| formula | case | theory | distance from the Ag atom to its nearest neighbour, S (charge +2) [Å] | displacement of the Ag atom from the lattice site (charge +2) [Å] | distance from the Ag atom to its nearest neighbour, S (charge +1) [Å] | displacement of the Ag atom from the lattice site (charge +1) [Å] | distance from the Ag atom to its nearest neighbour, S (charge 0) [Å] | displacement of the Ag atom from the lattice site (charge 0) [Å] |
|---|---|---|---|---|---|---|---|---|
| stibnite Sb2S3 | Ag incorporated on the Sb sublattice, 4c Wyckoff site, 6 S neighbors, mean distance 2.84 Å | DD-RSH-CAM | 2.42 | 0.93 | 2.51 | 0.72 | 2.64 | 0.93 |